| Crystal | Symmetry | Functional | Longitudinal speed of sound in a polycrystal [km/s] | Transverse speed of sound in a polycrystal [km/s] | Elastic Debye temperature [K] |
|---|---|---|---|---|---|
| hexagonal RhCo | P6₃/mmc, No. 194 | PBEsol | 5.914 | 3.266 | 470.1 |
| orthorhombic AlIn₃AsSb₃ | Amm2, No. 38 | PET-OMAD-S (machine-learned potential) | 3.698 | 2.014 | 211.9 |